First-principles data

Q: What does GGA-PBEsol give for Ti2Cr6CN3 in C2?
A: The average bond length from Ti to its 3 closest atoms is 2.004 Å and the average bond length from Cr to its 3 closest atoms is 1.935 Å.